Simulation summary

At the r²SCAN+rVV10 level, an inhibitor layer of FC6H4NH2 (bound by FC6H4NH2 → C6H5NF* + ½ H2) on clean molybdenum (110) surface (1.54 nm² supercell, coverage of 0.7 molecules/nm²) shows a mean N-Mo bond length to the surface of 2.22 angstrom, a mean C-Mo bond length to the surface of 2.39 angstrom, a mean Bader charge of the largest adsorbed fragment of a molecule of -1.58 e and a supercell dipole moment change from the uninhibited surface, positive when the positive end points to the vacuum of 0.37 e Å.